Computed values

- monoclinic ZrO2 (space group P21/c), Al on Zr's site next to Cl on O's site, charge -1, spin 1/2, on the O site with 3 Zr at a mean 2.09 Å, about C1 symmetry, nucleus: Zr with 7 O at 2.03 to 2.33 Å, 3.96 Å from the atom with the most spin: DD-PBE0 on HSE06 geometries (remark: hardly checked against measurements for such a metal; much of the isotropic part may be the PAW potential's error; the isotropic part is numerically unsure by about 3 MHz; the orbital term is left out, and may be large; the isotropic part lacks core polarization) isotropic ⁹¹Zr hyperfine coupling a 6.01 MHz
- La- and Mo-codoped o-HfO2 (Pca2₁), La at 12.5% and Mo at 6.25% of the cation sublattice, zero pressure, one Hf26La4Mo2O64 SQS: DFT (PBEsol) mean static permittivity (at fixed strain) 26.9, static permittivity along the long axis a (at fixed strain) 21.9, static permittivity along b (at fixed strain) 31.0, static permittivity along the polar axis c (at fixed strain) 27.9
- bixbyite In2O3 (space group No. 206), Sn dopant on an In site paired with a C dopant on an O site, q = 0, point group C1: RPBE at r²SCAN's lattice bond length C-Sn (at the defect) 2.115 Å
- alpha-Al2O3 (space group R-3c), Ca on Al's site next to Hf on Al's site, charge -1, spin 1/2, about C3 symmetry, nucleus: O with 2 Al at 1.81 to 1.82 Å, 1 Hf at 2.13 Å and 1 Ca at 2.29 Å, 2.13 Å from the atom with the most spin, mean of 3 alike: r²SCAN on HSE06 geometries (remark: in a test radical the isotropic part was over 25% off the all-electron value) isotropic ¹⁷O hyperfine coupling a -8.47 MHz, axial ¹⁷O hyperfine coupling b (A∥ = a + 2b) -3.05 MHz
- Si3N4(0001) (β phase, NH2: 6.0 nm⁻², NH: 6.0 nm⁻²), C atom (in a molecule with no bond to the surface; bonded to H and 2 C; one of 5 alike) of intact adsorbed SiPh(OMe)3, 0.67 nm⁻² coverage: PBEsol ΔSCF on r²SCAN+rVV10 geometries (remark: its lab check passed, but had no case like this; less sure, as electrons probably drifted into a level that the hole pulls down) core-level C 1s binding energy (from the vacuum level of the adsorbate-free surface, calibrated to one measured line) 289.44 eV
- gas-phase dissociative electron attachment e⁻ + GeMe3(OSiH3) → GeMe3⁻ + SiH3O: CCSD(T)//ωB97X-D3(BJ) (remark: not checked against measurements) thermochemical threshold energy at 0 K 3.70 eV
- monoclinic HfO2 (space group P21/c), Ag on Hf's site, charge 0, spin 1/2, about C1 symmetry, nucleus: O with 1 Ag at 1.97 Å and 2 Hf at 2.09 to 2.12 Å, 2.76 Å from the atom with the most spin: HSE06 hybrid DFT net p spin on the atom (in its PAW sphere) 0.019 electrons
- reaction Ni(Me-amd)2* → Ni(Me-amd)* + Me-amd* on Al/Ni-terminated NiAl(110) precovered with 7.3 CH3 per nm², 1.64 nm² cell, Me-amd: N,N'-dimethylacetamidinate: harmonic transition-state theory on RPBE//rev-vdW-DF2 (remark: the surface itself rearranges; a bond is so stretched that an adsorbate may be little more than its pieces; the layer rearranges into a higher form than its reference, and a lower one may exist; may be too fast, as any rise to the separated fragments isn't counted; the reactant is unbound in this method, so this means little) log10 of the forward rate constant in s⁻¹ (200 °C) 13.0, log10 of the forward rate constant in s⁻¹ (300 °C) 13.1, log10 of the forward rate constant in s⁻¹ (400 °C) 13.1
- gaseous Si(NEt2)2, name: bis(diethylamido)silicon: binary-encounter-Bethe (BEB) theory on G0W0 levels//ωB97X-D3(BJ) (remark: not checked against measurements) total electron-impact ionization cross section at 50 eV 31.0 Å², total electron-impact ionization cross section at 70 eV 32.5 Å², total electron-impact ionization cross section at 100 eV 31.3 Å², total electron-impact ionization cross section at 200 eV 24.5 Å², total electron-impact ionization cross section at 500 eV 14.2 Å², total electron-impact ionization cross section at 1000 eV 8.54 Å²
- NH2 adsorbed on Rh(111) precovered with 1.9 (MeCp) per nm², 1.57 nm² cell: rev-vdW-DF2 (remark: this method missed its lab check on clean surfaces) formation energy (against NH3(g) and H2(g)) -0.31 eV
- bare tetragonal SrTiO3(001), TiO2-ended, ordered monolayer of the thiol C10H5F17S (R-SH → RS* + H*, R = 1H,1H,2H,2H-perfluorodecyl, H* on a surface anion): rev-vdW-DF2 (remark: this kind of calculation missed its lab check) packing density with the lowest energy per molecule (out of 1.65, 2.2 and 3.3) 1.65 molecules/nm²
- reaction MoHCp(CO)3* + O* → MoH(CO)3* + cyclo[CH(O)CHCHCHCH]* on Mo(110) precovered with 11.4 O per nm², slab cell with a surface area of 1.75 nm²: harmonic transition-state theory on optB88-vdW//rev-vdW-DF2 (remark: the same calculation in rev-vdW-DF2 missed its lab check on clean surfaces' barriers; a bond is so stretched that an adsorbate may be little more than its pieces; it may split as it lands; the layer rearranges into a lower form than its reference; the layer has a lower arrangement that the search missed; the barrier may be far too high, as the path may not begin at the reactant's lowest pose; only an estimate, as no saddle converged; may be too fast, as any rise to the separated fragments isn't counted) log10 of the forward rate constant in s⁻¹ (200 °C, per site at unit coverages) -21.1, log10 of the forward rate constant in s⁻¹ (300 °C, per site at unit coverages) -14.8, log10 of the forward rate constant in s⁻¹ (400 °C, per site at unit coverages) -10.3